Simulation summary

According to DFT-PBE, a sheet of SnBiSbS4 has a mean 2D Young's modulus of 86.13 N/m.
According to DFT-PBEsol, Ba3Si6N4O9 (space group P3, no. 143) ((0001) in-plane biaxial strain of +1.5%) (remark: doubtful) has a harmonic mean of the directional hole effective masses of 4.053 m0.
At the DFT-PBEsol level, SnGe (space group P63mc) shows a N(E_F) of 0.026 states/eV per atom.
At the DFT-PBE level, Li2TaPO6 (space group R3, no. 146) shows a m_e* of 1.20 m0.
According to DFT-PBE, Ga2AlAs3 (space group Imm2, no. 44) ((001) in-plane biaxial strain of -1.5%) has a strain energy of 3.447 meV atom⁻¹ and an average of the two in-plane principal stresses (tension taken as positive) of -1.677 GPa.
At the EAM (force field) level, TiMo (space group Cmmm, no. 65) (ε = -2.4% along [010], all other strain components zero) (remark: doubtful: it relaxed to a cell whose proportions differ from the given one's by over 8%) shows a wavenumber of the lowest-lying optical phonon at the Brillouin zone centre (negative if imaginary) of 126.7 cm^-1.
According to DFT (LDA), Cd4ZnO5 (space group R-3m, no. 166) has a volume per atom of 12.0 Å3/atom.
At the PBE+U level, Gd2Co3Sn5 (space group Ibam, no. 72) shows an E_f of -0.34 eV per atom.
According to DFT-PBE, InGaAlP3 (space group Cm, no. 8) ((100) in-plane biaxial strain of +1.5%) has an a-axis length of 13.20 Å, a unit-cell parameter b of 4.050 Å, a unit-cell parameter c of 5.745 Å, a volumetric mass density of 3.658 g cm⁻³, an average nearest-neighbor distance of 2.420 Å and a shortest bond length from Ga to its first coordination sphere of 2.392 Å.
According to DFT-r2SCAN, Ga2InN3 (space group P-3m1, no. 164) has a Hill-averaged shear modulus G_H of 126.2 GPa, a Young's modulus (Voigt–Reuss–Hill average) of 317.6 GPa, an elastic stiffness c11 of 413.0 GPa, an elastic stiffness c12 of 145.1 GPa and an elastic stiffness c13 of 93.72 GPa.
At the PET-OMat-S (machine-learned potential) level, ZnSiN2 (space group P3m1, no. 156) ((0001) in-plane biaxial strain of -1.2%) shows a wavenumber of the lowest-lying optical phonon at the Brillouin zone centre (negative if imaginary) of 156.5 cm^-1.
At the MACE-MPA-0 (machine-learned potential) level, BAlSb2 (space group P-4m2, no. 115) (uniaxial [110] strain of -1.2%) shows a wavenumber of the lowest-lying optical phonon at the Brillouin zone centre (negative if imaginary) of 80.78 cm^-1.